Simulation summary

HSEsol gives Sc4BiSe3 in P2/c a calculated electronic band gap of 0.00 eV. SCAN gives SnCd2ZnSe4 in P1 an electron effective mass m* of 0.52 m₀. DFT-r2SCAN predicts that Fe7Co in I4/mmm has a ΔEf of -0.07 eV per atom. r2SCAN+D3(BJ) gives GeSSe in Ima2 a calculated electronic band gap of 1.68 eV.